Task: estimate the HSE06 hybrid DFT result for a (001) thin film of Zn3Fe4 (~10 Å thick ({100} of the parent cubic lattice), outermost Zn replaced by In).
Answer: density of electronic states g(E) within roughly 0.2 eV on either side of the Fermi level 0.381 states/eV per atom, spin polarisation in the vicinity of the Fermi level -19.70 % and maximum spin magnetic moment on a single atom 3.009 μB

Q: What does r2SCAN meta-GGA give for the (110) surface plane of AuPt2 [I4/mmm] (thickness t = 9.9 Å)?
A: The γ_surf is 1.7 J m-2.

Q: What does HSE06 hybrid DFT give for the (010) surface plane of AlAu4Pd [Amm2] (thickness t = 8.0 Å)?
A: The E_vac − EF is 4.8 eV.

Task: estimate the r2SCAN meta-GGA result for Al2Cu2Se3Te [C2].
Answer: calculated largest energy gap near the Fermi level 1.375 eV and calculated E_LUMO − E_HOMO 1.375 eV

Task: estimate the DFT (PBEsol) result for a (001) thin film of Al2Cr (~12 Å thick, outermost Al replaced by Ga).
Answer: mean nearest-neighbour distance 2.653 Å, distance between the outermost atomic planes 9.956 Å and distance from a substituted site to the nearest host atom in the film 2.716 Å

Q: What does OFR2 give for Ti2WS6 [P-31m]?
A: The magnetic moment per atom is 0.2 μB per atom.

Q: What does r2SCAN meta-GGA give for S_Se in Sc3SiSe2 [Immm] (25% S-doped)?
A: The density of electronic states g(E) within roughly 0.4 eV on either side of the Fermi level is 0.333 states/eV per atom.

Q: What does BEEF-vdW give for the (100) surface plane of Bi2Y2Ba2S [I4/mmm] (thickness t = 12.9 Å)?
A: The density of electronic states g(E) within roughly 0.2 eV on either side of the Fermi level is 0.950 states/eV per atom.

Task: estimate the HSE06 hybrid DFT result for the (100) surface plane of Mo6Ti [Fmmm] (thickness t = 6.3 Å).
Answer: E_vac − EF 3.7 eV

Q: What does HSE06 hybrid DFT give for neutral V_N (next to 1 In, 3 Sc and 2 Y) in InSc3Y2N6 [P2/m] (periodic cell with 24 atoms)?
A: The calculated largest energy gap near the Fermi level is 0.967 eV and the calculated E_LUMO − E_HOMO is 0.000 eV.

Task: estimate the r2SCAN+rVV10 result for neutral C_i in Fe5Hf [F-43m] (periodic cell with 24 atoms).
Answer: density of electronic states g(E) within roughly 0.4 eV on either side of the Fermi level 0.472 states/eV per atom, spin polarisation in the vicinity of the Fermi level -21.06 %, total spin magnetic moment of the cell 47.09 μB and maximum spin magnetic moment on a single atom 3.112 μB

Task: estimate the r2SCAN+D3(BJ)-ATM result for the (11-20) surface of ThCd2 [P6/mmm] (5.0 Å film).
Answer: γ_surf 1.1 J m-2

Task: estimate the DFT (PBEsol) result for neutral V_Ti (site 3 of 3) in ordered Zr0.625Ti0.375N [P2/m] (periodic cell with 32 atoms).
Answer: density of electronic states g(E) within roughly 0.4 eV on either side of the Fermi level 0.325 states/eV per atom

Q: What does HSE06 hybrid DFT give for the (0001) surface plane of D019 PtCo3 [P63/mmc] (thickness t = 6.1 Å)?
A: The E_vac − EF is 4.6 eV.

Q: What does r2SCAN meta-GGA give for neutral Cu_La (12-fold site) in Cu3PdLa3 [Imm2] (35-atom cell, μi = μi(pure element))?
A: The defect formation energy is 3.0 eV.

Q: What does PBEsol+D3(BJ) give for Sb_Bi in BiAgBaSe3 [P21/m] (sublattice concentration 1/4)?
A: The calculated largest energy gap near the Fermi level is 0.839 eV and the calculated E_LUMO − E_HOMO is 0.839 eV.

Q: What does r2SCAN meta-GGA give for boron at the zinc position in Zn3Ga2Se6 [R3, no. 146] (1 in 9)?
A: The cell parameter a is 6.794 Å, the lattice parameter c is 19.26 Å, the average distance from the dopant site to its 4 nearest neighbors is 2.128 Å and the ΔV/V (per-atom volumes) is -2.235 %.

Task: estimate the HISS result for the (110) surface plane of In4Pd5Hf [P4/mmm] (thickness t = 9.4 Å).
Answer: E_vac − EF 4.5 eV

Q: What does DFT (PBEsol) give for the (001) surface plane of Ni2Fe [I41/amd] (thickness t = 10.5 Å)?
A: The γ_surf is 2.6 J m-2.

Q: What does SOGGA11 give for P_B in AlB2-type ScB2 (sublattice concentration 1/16)?
A: The ΔE_sub is -0.3 eV.

Q: What does DFT-LDA give for chalcopyrite SnCdSb2?
A: The Hill-averaged shear modulus GH is 21.02 GPa, the Young's modulus E in the Hill approximation is 54.75 GPa, the elastic stiffness coefficient c11 is 65.35 GPa, the elastic stiffness coefficient c12 is 37.08 GPa, the elastic stiffness coefficient c13 is 36.76 GPa and the elastic stiffness coefficient c33 is 64.17 GPa.

Task: estimate the HSE06+D3(BJ) result for Si_As (site 3 of 3) in ScAs3S6 [P21/m] (sublattice concentration 1/12) (remark: doubtful: it includes the strain energy of another functional's geometry).
Answer: ΔE_sub -0.2 eV

Q: What does r2SCAN meta-GGA give for neutral Cd_i in Cd2Cs2SPo2 [C2/m] (periodic cell with 28 atoms)?
A: The maximum atomic displacement in the host lattice is 0.518 Å.

Task: estimate the r2SCAN+rVV10 result for the (110) surface plane of Mn2TaGe [Fm-3m] (thickness t = 6.2 Å).
Answer: E_vac − EF 4.5 eV

Q: What does r2SCAN meta-GGA give for W_Mo in RuMoNb2 [Fm-3m] (sublattice concentration 1/8)?
A: The ΔE_sub is 0.3 eV.

Task: estimate the r2SCAN+SOC result for the (010) surface plane of GaIn2P2Sb [Cm] (thickness t = 6.3 Å) (remark: doubtful: it includes the strain energy of another functional's geometry).
Answer: γ_surf 0.6 J m-2

Q: What does r2SCAN meta-GGA give for neutral V_Cu in SnCu2SrSb2 [P-3m1] (24-atom cell, μi = μi(pure element))?
A: The defect formation energy is 0.0 eV.

Q: What does HSEsol give for the (0001) surface plane of ZnCu2Mg4 [R-3m] (thickness t = 14.1 Å)?
A: The E_vac − EF is 3.4 eV.

Q: What does HISS give for a sheet of BSe [R3m] (1 layer)?
A: The calculated min. direct gap is 4.791 eV and the harmonic mean of the directional hole effective masses is 0.207 m0.

Task: estimate the DFT (PBEsol) result for Mg3Ag3Zn2 [Immm].
Answer: density of electronic states g(E) within roughly 0.2 eV on either side of the Fermi level 0.222 states/eV per atom

Q: What does BEEF-vdW give for Ni_Pt in Pd3PtSr2 [R-3m] (sublattice concentration 1/4)?
A: The density of electronic states g(E) within roughly 0.4 eV on either side of the Fermi level is 0.479 states/eV per atom.

Q: What does DFT (PBEsol) give for La2ZnIn [P4/mmm]?
A: The ΘD (elastic) is 199.6 K.